Computed values

Calculations on Ta2GaSb3 in P-4m2 with r²SCAN yield a density of states at the Fermi level with spin-orbit coupling of 0.30 per eV per atom.

With HSE06, we obtain for MgSi16O32 in P2/m a calculated minimum vertical gap between the valence and conduction bands of 3.30 eV and a calculated band gap in the presence of spin-orbit coupling of 3.25 eV.

Calculations on Na2BaMg(PO4)2 in P-3 with r2SCAN shifted to the HSE06 gap yield a long-wavelength refractive index of 1.64, a high-frequency dielectric constant of 2.67, a n at 589 nm of 1.65, an optical anisotropy Δn in the long-wavelength limit of 0.015, a double refraction for 589 nm light of 0.015 and a νd of 76.

With r²SCAN, we obtain for Ca3Mg4Si4 in Immm a volume-normalised absorption cross-section of a small spherical particle in water over 400–700 nm of 7.0 μm²/μm³ and a volume-normalised absorption cross-section of a small spherical particle in water over 700–1350 nm of 0.96 μm²/μm³.

Calculations on CuTiTeO6 in C2/c with r2SCAN shifted to the HSE06 gap yield a refractive index at 589 nm for light polarized nearly perpendicular to the ab plane of 2.09, an index of refraction along b at a wavelength of 589 nm of 2.15 and an index of refraction at 589 nm along a principal axis tilted 5° from a of 2.22.

Calculations on C8H12Br2O in P-1 with r2SCAN+rVV10 yield a mean atoms-in-molecules (AIM) charge on C of 0.12 e, a mean atoms-in-molecules (AIM) charge on H of 0.04 e, a mean atoms-in-molecules (AIM) charge on O of -1.07 e and a mean atoms-in-molecules (AIM) charge on Br of -0.19 e.

With r2SCAN shifted to the HSE06 gap, we obtain for CaZrO3 in R-3c an index of refraction at 589 nm for light polarized perpendicular to the c-axis of 2.03 and a n (E ∥ c, λ = 589 nm) of 1.99. Experiment gives CaZrO3 (orthorhombic perovskite, Pnma) a refractive index of 2.05 (at 589 nm, least principal value).

With r²SCAN, we obtain for the 99Ru Mössbauer spectrum of Nb3Mo2Ru in P4/mmm an isomer shift at Ru nuclei with respect to a metallic Ru absorber of -0.02 mm/s, a Ru quadrupole interaction eQV_zz of -0.41 mm/s, a Vzz at the Ru nucleus of -5.27 ×10²¹ V/m² and an EFG asymmetry (Ru) of 0.00.

With r²SCAN, we obtain for CaNi5Cu7 in Imm2 a partial DOS of Ca 3d states at EF per eV and Ca atom of 0.13, a partial DOS of Ni 3d states at EF per eV and Ni atom of 0.91 and a partial DOS of Cu 3d states at EF per eV and Cu atom of 0.12.

With r²SCAN, we obtain for Sr2PtZn6 in P-3m1 a density of states at the Fermi level with spin-orbit coupling of 0.38 per eV per atom.

With HSE06, we obtain for MnH2S2 in C2/m a calculated band gap of 1.0 eV.

Calculations on Sr2CuFeO3S in P4/nmm with r²SCAN yield a rigidity modulus of 55.4 GPa, a modulus of elasticity of 141 GPa, a Poisson's coefficient ν of 0.27, a crystal density of 5.26 g/cm³, a bulk modulus −V(∂P/∂V) of 100 GPa and a universal anisotropy index (5G_V/GR + KV/KR − 6) of 0.16.